With DFT-HSE06, we obtain for rhombohedral KNaTeO3 (R3) a calculated minimum vertical gap between the valence and conduction bands of 5.53 eV. With DFT-HSE06, we obtain for Cs3TaS4 (I-43m) a calculated minimum vertical gap between the valence and conduction bands of 3.68 eV.